First-principles data

crystal  space group  functional  elastic-constant Debye temperature T<sub>D</sub> [K]
YTiN<sub>2</sub>  R-3m  GGA-PBEsol  753.1
PtAg  P-6m2  r²SCAN  258.3
Pt2RhSc  P4/mmm, No. 123  GGA-PBEsol  378.0
TaWMo<sub>2</sub>Si<sub>8</sub>  Pmmm  GGA-PBEsol  640.3